DFT results

compound, symmetry, case, functional, remark, result
ZrTi2Ni3Si3, "P3m1, #156", -, SCAN+rVV10, -, conduction-band effective mass 0.80 m₀
Na2Cu2ZrSe4, "C2/m, #12", in the Na2Cu2ZrS4 lattice, HLE17, -, DOS near E_F (about ±0.2 eV) 0.063 states/eV per atom
TaIrSi, "F-43m, #216", "biaxially strained by -2.25% in the (001) plane, cell otherwise fixed", HSE06, -, calculated bandgap 1.1 eV
BaFeRuO6, "P312, #149", -, PET-OMat-S (machine-learned potential), -, G_H 25.07 GPa; polycrystalline Young's modulus (Hill) 67.99 GPa; maximum zone-centre phonon frequency ω_max of the modelled cell 661.4 1/cm; energy relative to the composition-weighted average of BaRu2O6 and BaFe2O6 in their P-31m forms -65.63 meV per atom; Hill-averaged Poisson ratio 0.356; isotropic aggregate V_P 4.864 km s⁻¹
Cs4AuIBrCl, "P2/m, #10", -, LDA, doubtful: it includes the strain energy of another functional's geometry, energy relative to the composition-weighted average of Cs4AuBr2Cl and Cs4AuI2Cl in their P2/m forms 1.195 meV per atom
BaCu2Al, "C2/m, #12", -, PBEsol, "doubtful: the k-mesh, or the interpolation on it, may be too coarse", DOS near E_F (about ±0.4 eV) 0.602 states/eV per atom
Cd2Zr2Zn, "I4/mmm, #139", in the Mg2Zr2Zn lattice, LDA, -, DOS near E_F (about ±0.2 eV) 0.700 states/eV per atom
Pb3SnO6, "R-3, #148", under 6 GPa, HSE06, -, min. optical phonon freq. at Γ (imag. as negative) 46.94 1/cm
Zr5MoSi4, P4/m, -, vdW-DF3-opt1, -, ΔE_f -0.9 eV atom⁻¹
InSb3N2As2, "P3m1, #156", -, HSE06, -, ΔE_f 0.5 eV atom⁻¹
MgBi4O8, "P-1, #2", -, evGW0@r2SCAN, -, calculated bandgap 2.3 eV
A15 Mo3Sn, Pm-3n, -1% biaxial strain in the (001) plane, TM, -, volume per atom 16 Å³/atom
LiHIBr, "Cm, #8", -, HSE06, -, calculated bandgap 4.5 eV
HgIn4As4Se, "R3m, #160", -, r2SCAN, -, D_calc 6.006 g/cm^3; mean nearest-neighbor separation 2.623 Å; unit-cell parameter a 4.327 Å; c 53.14 Å; mean distance between the selenium site and the 4 closest atoms 2.705 Å
LiCaCl3, R3c, -, r2SCAN+D3(BJ)-ATM, -, harmonic mean of the directional hole effective masses 1.398 m₀
MgNiCuZn, "F-43m, #216", under 2.5 GPa, HSE06, without LO-TO splitting, highest phonon wavenumber at q = 0 (without LO–TO splitting) 308 1/cm